r²SCAN+rVV10 run on O2 adsorbate on the (101) surface of α-cristobalite SiO2 with a single silanol coverage of 4.9 per nm², 0.61 intact molecules per nm² finished: deformation energy of the substrate = 0.00 eV, energy cost of distorting the adsorbate from its free geometry to its adsorbed geometry = 0.00 eV, interaction energy of adsorbate and substrate frozen in their adsorbed geometries = -0.16 eV, E_c^nl contribution to E_ads = -0.10 eV, ZPE change on adsorption = 0.02 eV, ω_max of the adsorbate (harmonic) = 1621 cm-1
r²SCAN+rVV10 run on CoCp(CO)2 adsorbed on Si(100)-(2×1), with one H on each dimer atom, 0.85 intact molecules per nm² finished: deformation energy of the substrate = 0.01 eV, energy cost of distorting the adsorbate from its free geometry to its adsorbed geometry = 0.00 eV, interaction energy of adsorbate and substrate frozen in their adsorbed geometries = -0.44 eV, E_c^nl contribution to E_ads = -0.33 eV